As$_{2}$Te$_{3}$(001) on hexagonal MoTe$_{2}$(0001) was studied in r2SCAN+rVV10 with HSE06 band edges, where its valence-band edge of As$_{2}$Te$_{3}$ above that of MoTe$_{2}$ equals 0.343 eV and its conduction-band edge of As$_{2}$Te$_{3}$ above that of MoTe$_{2}$ equals -0.201 eV.
P-3m1 CaMg2As2(0001) on R-3m GeSb2Te4(0001) was studied in r2SCAN+rVV10 with HSE06 band edges, where its valence-band edge of CaMg$_{2}$As$_{2}$ above that of GeSb$_{2}$Te$_{4}$ equals 0.435 eV and its conduction-band edge of CaMg$_{2}$As$_{2}$ above that of GeSb$_{2}$Te$_{4}$ equals 2.05 eV.
Within r2SCAN+rVV10 with HSE06 band edges, Na$_{3}$OCl(110) on GeSe(001) is found to have a valence-band edge of Na$_{3}$OCl above that of GeSe of -1.10 eV and a conduction-band edge of Na$_{3}$OCl above that of GeSe of 1.23 eV.
Within r2SCAN+rVV10 with HSE06 band edges, Zn$_{2}$SiO$_{4}$(21$\bar{3}$1) on Sb$_{2}$Te$_{2}$Se(0001) is found to have a valence-band edge of Zn$_{2}$SiO$_{4}$ above that of Sb$_{2}$Te$_{2}$Se of -2.38 eV and a conduction-band edge of Zn$_{2}$SiO$_{4}$ above that of Sb$_{2}$Te$_{2}$Se of 2.26 eV.
Fm-3m NaCl(100) on Fd-3m Si(100) was studied in r2SCAN+rVV10 with HSE06 band edges, where its valence-band edge of NaCl above that of Si equals -3.72 eV and its conduction-band edge of NaCl above that of Si equals 1.85 eV.
GeSb$_{2}$Te$_{4}$(0001) on In$_{2}$Ge$_{2}$O$_{7}$(010) was studied in r2SCAN+rVV10 with HSE06 band edges, where its valence-band edge of GeSb$_{2}$Te$_{4}$ above that of In$_{2}$Ge$_{2}$O$_{7}$ equals 2.78 eV and its conduction-band edge of GeSb$_{2}$Te$_{4}$ above that of In$_{2}$Ge$_{2}$O$_{7}$ equals -0.868 eV.
AgCl(100) on WSe$_{2}$(0001) was studied in r2SCAN+rVV10 with HSE06 band edges, where its valence-band edge of AgCl above that of WSe$_{2}$ equals -0.630 eV and its conduction-band edge of AgCl above that of WSe$_{2}$ equals 0.314 eV.
F-43m AlSb(110) on Fm-3m MgS(100), fit 2 was studied in r2SCAN+rVV10 with HSE06 band edges, where its valence-band edge of AlSb above that of MgS equals 2.28 eV and its conduction-band edge of AlSb above that of MgS equals 0.00401 eV.
Within r2SCAN+rVV10 with HSE06 band edges, LaSeF(0001) on Cu$_{2}$CdSiS$_{4}$(010) is found to have a valence-band edge of LaSeF above that of Cu$_{2}$CdSiS$_{4}$ of -1.11 eV and a conduction-band edge of LaSeF above that of Cu$_{2}$CdSiS$_{4}$ of -1.02 eV.
Within r2SCAN+rVV10 with HSE06 band edges, GaGeTe(0001) on Tl$_{2}$O(0001) is found to have a valence-band edge of GaGeTe above that of Tl$_{2}$O of 0.434 eV and a conduction-band edge of GaGeTe above that of Tl$_{2}$O of 0.275 eV.
Within r2SCAN+rVV10 with HSE06 band edges, R-3m Sr2NI(10-14) on P212121 Ag2SiO3(011) is found to have a valence-band edge of Sr$_{2}$NI above that of Ag$_{2}$SiO$_{3}$ of 1.04 eV and a conduction-band edge of Sr$_{2}$NI above that of Ag$_{2}$SiO$_{3}$ of 1.82 eV.
Within r2SCAN+rVV10 with HSE06 band edges, Fm-3m SrS(100) on P-4m2 CdZnTe2(100) [zincblende (110)] is found to have a valence-band edge of SrS above that of CdZnTe$_{2}$ of -1.15 eV and a conduction-band edge of SrS above that of CdZnTe$_{2}$ of 0.739 eV.
TeO$_{2}$(110) on TlInS$_{2}$(0001) was studied in r2SCAN+rVV10 with HSE06 band edges, where its valence-band edge of TeO$_{2}$ above that of TlInS$_{2}$ equals -2.13 eV and its conduction-band edge of TeO$_{2}$ above that of TlInS$_{2}$ equals 1.22 eV.
SrCaSn(001) on MoSe$_{2}$(0001) was studied in r2SCAN+rVV10 with HSE06 band edges, where its valence-band edge of SrCaSn above that of MoSe$_{2}$ equals 1.01 eV and its conduction-band edge of SrCaSn above that of MoSe$_{2}$ equals 0.223 eV.
Within r2SCAN+rVV10 with HSE06 band edges, K$_{2}$MgH$_{4}$(001) on V$_{2}$MoO$_{8}$(100) is found to have a valence-band edge of K$_{2}$MgH$_{4}$ above that of V$_{2}$MoO$_{8}$ of 0.733 eV and a conduction-band edge of K$_{2}$MgH$_{4}$ above that of V$_{2}$MoO$_{8}$ of 3.39 eV.
AcBr$_{3}$(10$\bar{1}$0) on BaAl$_{2}$O$_{4}$(0001) was studied in r2SCAN+rVV10 with HSE06 band edges, where its valence-band edge of AcBr$_{3}$ above that of BaAl$_{2}$O$_{4}$ equals 0.754 eV and its conduction-band edge of AcBr$_{3}$ above that of BaAl$_{2}$O$_{4}$ equals 0.0487 eV.
Y$_{6}$WO$_{12}$(10$\bar{1}$1) on AlPO$_{4}$(0001) was studied in r2SCAN+rVV10 with HSE06 band edges, where its valence-band edge of Y$_{6}$WO$_{12}$ above that of AlPO$_{4}$ equals 1.62 eV and its conduction-band edge of Y$_{6}$WO$_{12}$ above that of AlPO$_{4}$ equals -1.80 eV.
Pnma LaRhO3(100) on Fd-3m Si(110) was studied in r2SCAN+rVV10 with HSE06 band edges, where its valence-band edge of LaRhO$_{3}$ above that of Si equals -1.01 eV and its conduction-band edge of LaRhO$_{3}$ above that of Si equals 0.0167 eV.
Ge$_{3}$N$_{4}$(10$\bar{1}$0) on InGaO$_{3}$(0001) was studied in r2SCAN+rVV10 with HSE06 band edges, where its valence-band edge of Ge$_{3}$N$_{4}$ above that of InGaO$_{3}$ equals 1.12 eV and its conduction-band edge of Ge$_{3}$N$_{4}$ above that of InGaO$_{3}$ equals 1.64 eV.
Within r2SCAN+rVV10 with HSE06 band edges, SiGe(110) on WS$_{2}$(0001) is found to have a valence-band edge of SiGe above that of WS$_{2}$ of 0.287 eV and a conduction-band edge of SiGe above that of WS$_{2}$ of -0.209 eV.
Within r2SCAN+rVV10 with HSE06 band edges, Fm-3m CaF2(111) on C2/m Lu2Si2O7(110) is found to have a valence-band edge of CaF$_{2}$ above that of Lu$_{2}$Si$_{2}$O$_{7}$ of -2.19 eV and a conduction-band edge of CaF$_{2}$ above that of Lu$_{2}$Si$_{2}$O$_{7}$ of 0.578 eV.
Within r2SCAN+rVV10 with HSE06 band edges, P-4m2 CdZnTe2(001) [zincblende (100)] on P4/nmm TmOI(001) (remark: 4f levels left out) is found to have a valence-band edge of CdZnTe$_{2}$ above that of TmOI of 1.59 eV and a conduction-band edge of CdZnTe$_{2}$ above that of TmOI of -0.894 eV.
Within r2SCAN+rVV10 with HSE06 band edges, Fdd2 Ba3P4(100) on P42/mnm TiO2(100), fit 2 is found to have a valence-band edge of Ba$_{3}$P$_{4}$ above that of TiO$_{2}$ of 2.64 eV and a conduction-band edge of Ba$_{3}$P$_{4}$ above that of TiO$_{2}$ of 0.334 eV.
monoclinic Ga$_{2}$O$_{3}$(100) on InGaP$_{2}$(100) [zincblende (110)] was studied in r2SCAN+rVV10 with HSE06 band edges, where its valence-band edge of Ga$_{2}$O$_{3}$ above that of InGaP$_{2}$ equals -2.47 eV and its conduction-band edge of Ga$_{2}$O$_{3}$ above that of InGaP$_{2}$ equals -0.0817 eV.
Within r2SCAN+rVV10 with HSE06 band edges, CaS(100) on SrTiN$_{2}$(001), fit 2 is found to have a valence-band edge of CaS above that of SrTiN$_{2}$ of -1.56 eV and a conduction-band edge of CaS above that of SrTiN$_{2}$ of -0.0789 eV.
MgF$_{2}$(110) on CuInSe$_{2}$(101) was studied in r2SCAN+rVV10 with HSE06 band edges, where its valence-band edge of MgF$_{2}$ above that of CuInSe$_{2}$ equals -6.16 eV and its conduction-band edge of MgF$_{2}$ above that of CuInSe$_{2}$ equals 2.73 eV.
Within r2SCAN+rVV10 with HSE06 band edges, P42/mcm AgTaF6(001) on Pbca HfO2(001) is found to have a valence-band edge of AgTaF$_{6}$ above that of HfO$_{2}$ of -0.340 eV and a conduction-band edge of AgTaF$_{6}$ above that of HfO$_{2}$ of -1.15 eV.
SnO(001) on ZnO(11$\bar{2}$0) was studied in r2SCAN+rVV10 with HSE06 band edges, where its valence-band edge of SnO above that of ZnO equals 1.67 eV and its conduction-band edge of SnO above that of ZnO equals -0.614 eV.
cubic CdS(110) on Ba$_{2}$ZnO$_{3}$(010) was studied in r2SCAN+rVV10 with HSE06 band edges, where its valence-band edge of CdS above that of Ba$_{2}$ZnO$_{3}$ equals -1.23 eV and its conduction-band edge of CdS above that of Ba$_{2}$ZnO$_{3}$ equals -3.59 eV.
Within r2SCAN+rVV10 with HSE06 band edges, I-42d CuAlTe2(110) on I-42d CuInSe2(110) is found to have a valence-band edge of CuAlTe$_{2}$ above that of CuInSe$_{2}$ of 0.255 eV and a conduction-band edge of CuAlTe$_{2}$ above that of CuInSe$_{2}$ of 1.62 eV.
ferroelectric orthorhombic ZrO$_{2}$(100) on CaMoO$_{4}$(001) was studied in r2SCAN+rVV10 with HSE06 band edges, where its valence-band edge of ZrO$_{2}$ above that of CaMoO$_{4}$ equals 0.573 eV and its conduction-band edge of ZrO$_{2}$ above that of CaMoO$_{4}$ equals 1.25 eV.
ZnO(11$\bar{2}$0) on SnWO$_{4}$(010) was studied in r2SCAN+rVV10 with HSE06 band edges, where its valence-band edge of ZnO above that of SnWO$_{4}$ equals -0.905 eV and its conduction-band edge of ZnO above that of SnWO$_{4}$ equals -0.162 eV.